formula & space group & theory & result \\
\hline
C16H12O9 & P-1 & r²SCAN+rVV10 & theoretical smallest valence-to-conduction band separation at the same k-point 3.30 eV \\
calcium zinc phosphate & P$\bar{1}$, no. 2 & r²SCAN & elastic shear modulus 31.9 GPa; Young's modulus of elasticity 82.7 GPa; Poisson's ratio (μ) 0.30; ρ$_{calc}$ 3.64 g/cm3; hydrostatic bulk modulus 65.9 GPa; universal anisotropy 0.63 \\
Ag$_{2}$BeSnS$_{4}$ & I$\bar{4}$, no. 82 & r²SCAN shifted to the HSE06 gap & theoretical blueshift of the absorption onset from the bandgap 0.10 eV; E$_{onset}$ (direct absorption, α = 10/μm) 2.96 eV; direct optical absorption coefficient α at λ = 589 nm 0.49 per μm; limiting efficiency of a 0.5-micrometre-thick solar cell based on the direct absorption spectrum 18.2 % \\
C$_{14}$H$_{10}$N$_{2}$O$_{2}$ & P$\bar{1}$, no. 2 & HSE & theoretical energy band gap 2.5 eV \\
La$_{2}$ScHfPt$_{2}$ & Ibam, no. 72 & r²SCAN & 11 component of the elastic stiffness tensor in Voigt notation 120 GPa; 12 component of the elastic stiffness tensor in Voigt notation 69.0 GPa; 13 component of the elastic stiffness tensor in Voigt notation 61.3 GPa; 22 component of the elastic stiffness tensor in Voigt notation 134 GPa; 23 component of the elastic stiffness tensor in Voigt notation 70.8 GPa; 33 component of the elastic stiffness tensor in Voigt notation 120 GPa \\
Ba$_{3}$Sb$_{2}$O$_{7}$ & I4/mmm, no. 139 & r²SCAN & plasma energy 2.94 eV; r.m.s. Fermi speed 6.13 ×10⁵ m/s; ρλ 37.6 ×10⁻¹⁶ Ω m²; minimum unscreened plasma frequency 0.14 eV; ħω_p (max) 3.60 eV; product of bulk resistivity and mean free path (ρ$_{0λ}$) along the optimal axis 25.1 ×10⁻¹⁶ Ω m² \\
BaAu4Al & C2/m & r²SCAN & average QTAIM atomic volume of Ba 26.1 Å3; average QTAIM atomic volume of Au 26.3 Å3; average QTAIM atomic volume of Al 6.5 Å3 \\
CuNpBr6 & C2 & r²SCAN+rVV10 & magnetization M 0.0 μB per atom \\
Li$_{3}$CrH$_{6}$ & R$\bar{3}$c, no. 167 & r²SCAN & theoretical energy band gap 3.1 eV \\
Ca$_{3}$S$_{2}$Cl$_{2}$ & C2/m, no. 12 & r²SCAN+rVV10 & mean Bader charge on calcium atoms 1.54 e; mean Bader charge on sulfur atoms -1.48 e; mean Bader charge on chlorine atoms -0.83 e \\
Sr$_{4}$MnTiO$_{8}$ & Cmmm, no. 65 & r²SCAN+U & magnitude of the Ti quadrupole coupling constant 12.9 MHz; max. NQR freq. (Ti) 2.77 MHz \\
LaNi$_{2}$Si & R$\bar{3}$m, no. 166 & r²SCAN & elastic shear modulus 28.4 GPa; Young's modulus of elasticity 78.4 GPa; Poisson's ratio (μ) 0.38; ρ$_{calc}$ 6.80 g/cm3; hydrostatic bulk modulus 108 GPa; universal anisotropy 7.3 \\